Compound, System, Theory, Remark, C_Q(¹⁷O) [MHz], Asymmetry parameter η of the electric field gradient tensor
underdense amorphous InGaZnO4 of density 5.53 g/cm³, "O atom (bonded to 3 In and 1 Zn at 1.98 to 2.40 Å), defect-free quenched configuration #6", r²SCAN, such values missed their lab check; a learned potential made the glass, 3.90, 0.78